DFT results

Y2MnCo2 (space group Immm, No. 71) was studied in Meep, on r2SCAN, where its contrast for dense lines and spaces on the mask equals 93.8 % and its mask-induced best-focus difference between two pitches equals 12.5 nm. KNd(CO3)2 (space group Pmn2_1, No. 31) was studied in PBE0 (remark: 4f moments left out), where its net magnetization equals 0.00 μB/atom. CuRuO4 (space group P2/c, No. 13) was studied in r2SCAN, where its site magnetic moment (max.) equals 1.01 Bohr magnetons, its spontaneous magnetization equals 0.19 T and its magnitude of the spin polarisation P at the Fermi energy equals 99 %. Within r2SCAN, FeRhS4 (space group P2_1/c, No. 14) is found to have a site magnetic moment (max.) of 0.50 Bohr magnetons, a spontaneous magnetization of 0.12 T, a magnitude of the spin polarisation P at the Fermi energy of 72 % and a min(E_non-FM) − E_FM of 12 meV per magnetic atom. Within r2SCAN, the (001) surface of Ca3Ga3Al (space group Imm2, No. 44) is found to have a surface energy of 0.51 J/m^2. A15 Ti3Au was studied in r2SCAN, where its average C_abs/V of a small sphere in water (λ = 400–700 nm) equals 18.5 μm² per μm³. Cs2Ag2F5 (space group Imma, No. 74) was studied in r2SCAN+rVV10, where its crystallographic density D_x equals 5.61 g/cm^3, its formation energy with respect to competing phases equals 43 meV atom⁻¹, its cohesive energy of the solid equals 3.44 eV per atom and its D(E_F) equals 0.31 per eV per atom. Within PBEsol, with the gap widened to HSE06's, Mg2Al2Se3S2 (space group P-3m1) is found to have an electronic part of the relative permittivity after widening the bandgap to that of HSE06 of 5.2 and a static permittivity ε_s (HSE06-corrected band gap) of 9.7.